Computed values

| Compound | Space group | Theory | Remark | ΔE relative to P-421m [meV/atom] |
|---|---|---|---|---|
| VNbO4 | I-4m2 | LDA+U | doubtful: it includes the strain energy of another functional's geometry | 65.68 |